DFT results

## O on As's site with added H near the interface of Al2O3 on As-terminated In0.5Ga0.5As(001), at a depth of 4.4 Å in In0.5Ga0.5As, measured from interface 1 between its upper As-terminated (001) face and Al2O3
DFT (r2SCAN) results
remark: one site in one model; shallow levels aren't counted
stable charge across the gap of In0.5Ga0.5As: 0.00 e